c-BN, Cr at the B position, charge -1, spin 2, about Cs symmetry, nucleus: B with 4 N at 1.49 to 1.59 Å, 2.6 Å from the atom with the most spin, mean of 4 alike | DFT-HSE06 (remark: in a test radical the isotropic part was over 25% off the all-electron value) | isotropic hyperfine parameter a for ¹¹B: 2.72 MHz | ¹¹B anisotropic hyperfine constant b (A∥ = a + 2b): 1.24 MHz